Within r2SCAN+U, BiMn(BO3)2 (P-1) is found to have a bulk modulus of 147 GPa.
Ca2Rh3Al (R-3m) was studied in DFT-r2SCAN, where its bulk modulus equals 115 GPa.